First-principles data

Crystal; Symmetry; Theory; Formation energy [eV per atom]
Hf2Cu2Zn; P4/mbm, tetragonal; r2SCAN; -0.18